Calculated properties

r2SCAN+D3(BJ)-ATM predicts that Hg3S4Se2Zn3 (space group P1, triclinic) has an E_mix (ref. Hg3S2Se and Zn3S2Se, both Cm) of 17.60 meV/atom.